MgCdSe2 [P-4m2], +1.5% biaxial strain in the (100) plane; HSE06; theoretical band gap 2.21 eV
ordered In₀.₈Ga₀.₂As₀.₂Sb₀.₈ [Imm2], +2.4% biaxial strain in the (001) plane; HSE06; theoretical band gap 0.00 eV
Pt2Mo-type Ni₂V [Immm], -2.4% biaxial strain in the (001) plane; HSE12; theoretical band gap 0.00 eV
FeLaNiSi₂ [I-4m2]; PBEsol; theoretical band gap 0.00 eV
KMg₄Sb₃ [R-3m], +3% biaxial strain in the (0001) plane; mTASK; theoretical band gap 1.77 eV
ordered In₀.₂Ga₀.₂Al₀.₆As [Imm2]; LDA; theoretical band gap 0.92 eV
As₂BaHgSr [Cmc2₁]; HSE06; theoretical band gap 0.69 eV
Cu2ZnTiS2Se2 [Fmm2]; r²SCAN+SOC; theoretical band gap 0.58 eV
CaO₆Pb₂W [C2/m]; HSE06; theoretical band gap 3.05 eV
Ca₂CdO₆Se [R3], on the lattice of Ca2CdTeO6; HSE06; theoretical band gap 2.62 eV
AlAuI₄ [I-4]; PBEsol; theoretical band gap 2.31 eV
Cl₂HNa [Pnnm]; r²SCAN+D3(BJ)-ATM; theoretical band gap 6.49 eV